First-principles data

| Compound | Symmetry | System | Functional | Remark | Mean electron mass [electron masses] |
|---|---|---|---|---|---|
| pyrite-type MgSe2 | Pa-3, #205 | - | PBEsol+SOC | - | 0.62 |
| ZnCdSn4O6 | Pm | - | r²SCAN | - | 0.86 |
| MgC2 | P42/mnm, #136 | +1.5% equibiaxial strain in (100) | HLE17 | - | 0.51 |
| GaCuSiTe4 | I-4, #82 | with the lattice vectors of CuInSiTe4 | PBEsol | doubtful | 0.22 |